First-principles data

* low-density amorphous InGaZnO4 (5.24 g/cm³), H atom (of a hydroxyl; nearest O at 0.968 and 2.73 Å; its O has Zn at 1.97 Å (which has 4 O), In at 2.16 Å (3 O), In at 2.55 Å (6 O)) at interstitial H (charge -1; as a hydroxyl; nearest metals Zn at 2.4 Å, In at 2.6 Å, In at 3.0 Å, Ga at 3.2 Å and Ga at 3.2 Å): LAK on r²SCAN geometries (remark: such values missed their lab check, which had only other elements; a learned potential made the glass; metals trap two of the electrons, and in HSE06 such forms are almost never as stable as charge +1; includes a lasting rearrangement of the glass) electric quadrupole coupling constant C_Q of the ²H nucleus 0.296 MHz, quadrupole asymmetry parameter η 0.03